Calculated properties

reaction Ru(CH2CHCHCH2)(PhEt)* → Ru(cyclo[C(CHCH3)CHCHCHCHCH])(CH2CHCHCH2)* + H* on Ru(0001) precovered with 3.8 NH per nm², 1.59 nm² cell, PhEt: ethylbenzene; harmonic transition-state theory on RPBE//rev-vdW-DF2 (remark: may be too fast, as any rise to the separated fragments isn't counted; the reactant is unbound in this method, so this means little); log10 of the forward rate constant in s⁻¹ (200 °C): 11.6; log10 of the forward rate constant in s⁻¹ (300 °C): 11.8; log10 of the forward rate constant in s⁻¹ (400 °C): 12.0
reaction Al(acac)(CH3)* → Al(CH3)* + acac* on Mo(321), acac: acetylacetonate; harmonic transition-state theory on optB88-vdW//rev-vdW-DF2 (remark: the same calculation in rev-vdW-DF2 missed its lab check on barriers); log10 of the forward rate constant in s⁻¹ (200 °C): 0.7; log10 of the forward rate constant in s⁻¹ (300 °C): 2.9; log10 of the forward rate constant in s⁻¹ (400 °C): 4.4; log10 of the backward rate constant in s⁻¹ (300 °C, per site at unit coverages): 2.0
reaction Ir(cod)(Cp)* + O* → Ir(Cp)* + cyclo[CH(O)CH2CH2CHCHCH2CH2CH]* on Ir(211), cod: 1,5-cyclooctadiene; harmonic transition-state theory on optB88-vdW//rev-vdW-DF2 (remark: the same calculation in rev-vdW-DF2 missed its lab check on barriers; a much lower path may exist; only an estimate, as no saddle converged); log10 of the forward rate constant in s⁻¹ (200 °C, per site at unit coverages): -41.8; log10 of the forward rate constant in s⁻¹ (300 °C, per site at unit coverages): -32.3; log10 of the forward rate constant in s⁻¹ (400 °C, per site at unit coverages): -25.6; log10 of the backward rate constant in s⁻¹ (300 °C, per site at unit coverages): -52.6
reaction HCOOH* + Cl* → HCOO* + HCl* on the Rh(111) surface; harmonic transition-state theory on optB88-vdW//rev-vdW-DF2 (remark: the same calculation in rev-vdW-DF2 missed its lab check on barriers); log10 of the forward rate constant in s⁻¹ (200 °C, per site at unit coverages): 5.2; log10 of the forward rate constant in s⁻¹ (300 °C, per site at unit coverages): 6.7; log10 of the forward rate constant in s⁻¹ (400 °C, per site at unit coverages): 7.7; log10 of the backward rate constant in s⁻¹ (300 °C, per site at unit coverages): 11.9